Simulation summary

YBCO (YBa2Cu3O7), neutral Ba vacancy, 26-atom cell, from the pure elements by PBE → formation enthalpy 7.25 eV
InSc2AlO6 (R3) by PBE (remark: doubtful: it includes the strain energy of another functional's geometry) → E_mix (ref. InSc₃O₆ and InAl₃O₆, both R3) 14.17 meV/atom
ordered Sn₀.₂₅Si₀.₂₅Ge₀.₅ (#115) by MS2 → V/N 24.6 Å3/atom
GeSi₂N₄ (#11), (010) face, t_film = 4.4 Å by HSE03 → ionisation energy 6.46 eV
6H-Ba₄Ta₂O₉ (#176) by PBEsol → calculated width of the largest electronic gap close to E_F 4.145 eV, calculated energy gap between occupied and unoccupied states 4.145 eV
silicon dioxide (#82), (110) face, t_film = 12.5 Å by AM05 → E_vac − E_CBM 4.25 eV; vs measured: SiO2 (phase not stated): electron affinity = 0.9 eV
SnGe₂ (#164) by PBEsol (remark: doubtful) → N(E) within ~0.4 eV of E_F 0.096 states/eV per atom
rhombohedral aluminium carbide (#166), neutral interstitial Cu atom (Cuᵢ), in the carbon-rich limit, using a cell of 28 atoms by MACE-MPA-0 (machine-learned potential) → formation enthalpy 2.27 eV